DFT results

formula & space group & theory & electronic part of the relative permittivity at the r²SCAN level & measured \\
\hline
Rb2PbCl6 & Fm-3m & r²SCAN & 3.17 & - \\
AlLi3P2 & Ibam, No. 72 & r²SCAN & 6.20 & - \\
HfSeS & P21/m, No. 11 & r²SCAN & 8.43 & HfSeS (CdI2 type, P-3m1): electronic permittivity 9.8 (in the basal plane, 298 K, infrared reflectance) \\
Cs2Be2S3O12 & Cm, No. 8 & r²SCAN & 2.24 & - \\
VNa5O4F2 & P21/c, No. 14 & r²SCAN & 2.28 & - \\
zinc selenite & R-3, No. 148 & r²SCAN & 3.63 & - \\
K3HS & P21/m, No. 11 & r²SCAN & 2.88 & - \\
LaCa3SbTe3 & Pmma, No. 51 & r²SCAN & 7.86 & - \\
GaBaF5 & P212121, No. 19 & r²SCAN & 2.33 & - \\
TiCs2Sb2S6 & P-3, No. 147 & r²SCAN & 7.55 & - \\
sodium cuprate(III) & C2/m, No. 12 & r²SCAN & 5.02 & - \\
Hf2Cs2O5 & C2/m, No. 12 & r²SCAN & 3.18 & - \\
RhCuCs2Br6 & Fm-3m, No. 225 & r²SCAN & 9.33 & - \\
AlCaSiH & P3m1, No. 156 & r²SCAN & 12.08 & - \\
KBrF2 & P4/mmm & r²SCAN & 2.42 & - \\
La3CI6 & P-1 & r²SCAN & 4.95 & - \\
NaAuS4O14 & P21/c & r²SCAN & 2.55 & - \\
ScAgS2 & R3m, No. 160 & r²SCAN & 7.44 & - \\
TiSrN2 & P4/nmm, No. 129 & r²SCAN & 7.24 & - \\
ordered Cs0.5Na0.5F & P4/nmm, No. 129 & r²SCAN & 2.14 & - \\
ordered Na0.75Li0.25ReO4 & P-1, No. 2 & r²SCAN & 2.42 & - \\
LiAlSeBr2 & Cc & r²SCAN & 3.38 & - \\
K2LiGaAs2 & Ibam & r²SCAN & 6.65 & - \\
BiAuBa2 & Fm-3m, No. 225 & r²SCAN & 17.37 & - \\